Simulation summary

[PBEsol + transition-state theory with r²SCAN vibrations] diplatinum silicide in I4/mmm, No. 139, stoichiometric composition (remark: the same calculation in r2SCAN missed its lab check on diffusion in compounds; a lower path may exist): Arrhenius activation energy at 300 °C of the net-transport (not tracer) diffusivity of Pt (in the basal plane) = 2.59 eV, log10 of the net-transport (not tracer) diffusivity of Pt in cm²/s at 100 °C (in the basal plane) = -37.0, log10 of the net-transport (not tracer) diffusivity of Pt in cm²/s at 300 °C (in the basal plane) = -24.8, log10 of the net-transport (not tracer) diffusivity of Pt in cm²/s at 400 °C (in the basal plane) = -21.4